DFT-r2SCAN gives Pa2GeAs3 (#115) a protactinium 6d density of states at the Fermi energy per eV per protactinium atom of 0.21, a protactinium 5f density of states at the Fermi energy per eV per protactinium atom of 1.02, a germanium 4s density of states at the Fermi energy per eV per germanium atom of 0.016, a germanium 4p density of states at the Fermi energy per eV per germanium atom of 0.35, an arsenic 4s density of states at the Fermi energy per eV per arsenic atom of 0.011 and an arsenic 4p density of states at the Fermi energy per eV per arsenic atom of 0.095.
DFT-r2SCAN predicts that Hf4Co7Ge6 (Im-3m) has a hafnium 5d density of states at the Fermi energy per eV per hafnium atom of 0.40, a cobalt 3d density of states at the Fermi energy per eV per cobalt atom of 0.56, a germanium 4s density of states at the Fermi energy per eV per germanium atom of 0.014 and a germanium 4p density of states at the Fermi energy per eV per germanium atom of 0.11.
DFT-r2SCAN gives Ag4Sb (#87) a silver 4d density of states at the Fermi energy per eV per silver atom of 0.045, an antimony 5s density of states at the Fermi energy per eV per antimony atom of 0.076 and an antimony 5p density of states at the Fermi energy per eV per antimony atom of 0.52.
DFT-r2SCAN gives Ru3U2Si5 (#15) a uranium 6d density of states at the Fermi energy per eV per uranium atom of 0.31, a uranium 5f density of states at the Fermi energy per eV per uranium atom of 1.46, a ruthenium 4d density of states at the Fermi energy per eV per ruthenium atom of 0.36 and a silicon 3p density of states at the Fermi energy per eV per silicon atom of 0.13.
DFT-r2SCAN gives Ni2Sc3B2N3 (I4/mmm) a nickel 3d density of states at the Fermi energy per eV per nickel atom of 0.56, a scandium 3d density of states at the Fermi energy per eV per scandium atom of 0.33, a boron 2p density of states at the Fermi energy per eV per boron atom of 0.21 and a nitrogen 2p density of states at the Fermi energy per eV per nitrogen atom of 0.066.
DFT-r2SCAN predicts that Au5MgCa4 (#123) has a calcium 3d density of states at the Fermi energy per eV per calcium atom of 0.63 and a gold 5d density of states at the Fermi energy per eV per gold atom of 0.048.
DFT-r2SCAN gives InAu4Cu4 (#87) a copper 3d density of states at the Fermi energy per eV per copper atom of 0.077, a gold 5d density of states at the Fermi energy per eV per gold atom of 0.060, an indium 5s density of states at the Fermi energy per eV per indium atom of 0.12 and an indium 5p density of states at the Fermi energy per eV per indium atom of 0.33.
DFT-r2SCAN gives Co2BaB2 (#139) a barium 5d density of states at the Fermi energy per eV per barium atom of 0.37, a cobalt 3d density of states at the Fermi energy per eV per cobalt atom of 0.44 and a boron 2p density of states at the Fermi energy per eV per boron atom of 0.16.
DFT-r2SCAN predicts that Cu2Pt2P (#37) has a platinum 5d density of states at the Fermi energy per eV per platinum atom of 0.33, a copper 3d density of states at the Fermi energy per eV per copper atom of 0.13 and a phosphorus 3p density of states at the Fermi energy per eV per phosphorus atom of 0.39.
DFT-r2SCAN gives NiCo5Zr6 (#71) a zirconium 4d density of states at the Fermi energy per eV per zirconium atom of 0.68, a cobalt 3d density of states at the Fermi energy per eV per cobalt atom of 0.26 and a nickel 3d density of states at the Fermi energy per eV per nickel atom of 0.47.
DFT-r2SCAN gives Ga4RhLaGe2 (#123) a germanium 4p density of states at the Fermi energy per eV per germanium atom of 0.18.
DFT-r2SCAN gives Gd3Mg3TlIn2 (P-62m) a gadolinium 5d density of states at the Fermi energy per eV per gadolinium atom of 0.21, a gadolinium 4f density of states at the Fermi energy per eV per gadolinium atom of 0.013, a thallium 6s density of states at the Fermi energy per eV per thallium atom of 0.003, a thallium 6p density of states at the Fermi energy per eV per thallium atom of 0.089, an indium 5s density of states at the Fermi energy per eV per indium atom of 0.002 and an indium 5p density of states at the Fermi energy per eV per indium atom of 0.11.
DFT-r2SCAN predicts that InMgSc (#194) has a scandium 3d density of states at the Fermi energy per eV per scandium atom of 0.39, an indium 5s density of states at the Fermi energy per eV per indium atom of 0.002 and an indium 5p density of states at the Fermi energy per eV per indium atom of 0.11.
DFT-r2SCAN predicts that PdNiLaSbAs (#129) has a lanthanum 5d density of states at the Fermi energy per eV per lanthanum atom of 0.30, a lanthanum 4f density of states at the Fermi energy per eV per lanthanum atom of 0.092, a nickel 3d density of states at the Fermi energy per eV per nickel atom of 0.35, a palladium 4d density of states at the Fermi energy per eV per palladium atom of 0.31, an antimony 5s density of states at the Fermi energy per eV per antimony atom of 0.023 and an antimony 5p density of states at the Fermi energy per eV per antimony atom of 0.40.
DFT-r2SCAN predicts that GaZnRuNi (#47) has a nickel 3d density of states at the Fermi energy per eV per nickel atom of 0.36, a ruthenium 4d density of states at the Fermi energy per eV per ruthenium atom of 0.78, a zinc 3d density of states at the Fermi energy per eV per zinc atom of 0.030, a gallium 4s density of states at the Fermi energy per eV per gallium atom of 0.017 and a gallium 4p density of states at the Fermi energy per eV per gallium atom of 0.13.
DFT-r2SCAN gives PdMn2Te4 (#12) a manganese 3d density of states at the Fermi energy per eV per manganese atom of 0.24, a palladium 4d density of states at the Fermi energy per eV per palladium atom of 0.40, a tellurium 5s density of states at the Fermi energy per eV per tellurium atom of 0.019 and a tellurium 5p density of states at the Fermi energy per eV per tellurium atom of 0.46.
DFT-r2SCAN predicts that PbAl3(BO3)4 (R32) has a lead 6s density of states at the Fermi energy per eV per lead atom of 0.70, a lead 6p density of states at the Fermi energy per eV per lead atom of 0.007, an aluminum 3p density of states at the Fermi energy per eV per aluminum atom of 0.007, a boron 2p density of states at the Fermi energy per eV per boron atom of 0.007 and an oxygen 2p density of states at the Fermi energy per eV per oxygen atom of 0.11.
DFT-r2SCAN predicts that Ni4Ti3P4 (#71) has a titanium 3d density of states at the Fermi energy per eV per titanium atom of 1.15, a nickel 3d density of states at the Fermi energy per eV per nickel atom of 0.48 and a phosphorus 3p density of states at the Fermi energy per eV per phosphorus atom of 0.14.
r²SCAN+rVV10 gives Y4La3Te8 (#12) a lanthanum 5d density of states at the Fermi energy per eV per lanthanum atom of 0.76, a lanthanum 4f density of states at the Fermi energy per eV per lanthanum atom of 0.19, an yttrium 4d density of states at the Fermi energy per eV per yttrium atom of 0.90, a tellurium 5s density of states at the Fermi energy per eV per tellurium atom of 0.004 and a tellurium 5p density of states at the Fermi energy per eV per tellurium atom of 0.071.
DFT-r2SCAN gives In3PdLa2 (#25) a lanthanum 5d density of states at the Fermi energy per eV per lanthanum atom of 0.82, a lanthanum 4f density of states at the Fermi energy per eV per lanthanum atom of 0.086, a palladium 4d density of states at the Fermi energy per eV per palladium atom of 0.18, an indium 5s density of states at the Fermi energy per eV per indium atom of 0.018 and an indium 5p density of states at the Fermi energy per eV per indium atom of 0.39.
DFT-r2SCAN predicts that Zn6Cu6Mg (#71) has a copper 3d density of states at the Fermi energy per eV per copper atom of 0.077 and a zinc 3d density of states at the Fermi energy per eV per zinc atom of 0.005.
DFT-r2SCAN gives Au2BaGe (#119) a barium 5d density of states at the Fermi energy per eV per barium atom of 0.45, a gold 5d density of states at the Fermi energy per eV per gold atom of 0.084, a germanium 4s density of states at the Fermi energy per eV per germanium atom of 0.011 and a germanium 4p density of states at the Fermi energy per eV per germanium atom of 0.58.
DFT-r2SCAN gives Pd2Cu5Si (Pbam) a palladium 4d density of states at the Fermi energy per eV per palladium atom of 0.23, a copper 3d density of states at the Fermi energy per eV per copper atom of 0.098 and a silicon 3p density of states at the Fermi energy per eV per silicon atom of 0.46.
DFT-r2SCAN gives SnIn4Mg3 (#12) an indium 5s density of states at the Fermi energy per eV per indium atom of 0.10, an indium 5p density of states at the Fermi energy per eV per indium atom of 0.49, a tin 5s density of states at the Fermi energy per eV per tin atom of 0.070 and a tin 5p density of states at the Fermi energy per eV per tin atom of 0.59.